F-43m CuCl(110) on P-4m2 Si3Ge(112) [diamond structure (110)] by HSE (remark: this method missed its lab check) => VBM of CuCl relative to Si3Ge -0.95 eV, CBM of CuCl relative to Si3Ge 0.57 eV